Calculated properties

Y₂RuPtZn (space group Imm2, No. 44) was studied in r²SCAN (remark: without LO-TO splitting), where its highest optical phonon frequency at Γ equals 223 cm⁻¹.
Rh₂PtInB (space group P4/mmm, No. 123) was studied in GGA-PBEsol (remark: without LO-TO splitting), where its highest optical phonon frequency at Γ equals 611 cm⁻¹.
Within HISS, HfPb (space group Cmcm, No. 63) (remark: without LO-TO splitting) is found to have a highest optical phonon frequency at Γ of 158 cm⁻¹.
In₃GaN₄ (space group R3m, No. 160) was studied in r²SCAN (remark: without LO-TO splitting), where its highest optical phonon frequency at Γ equals 671 cm⁻¹.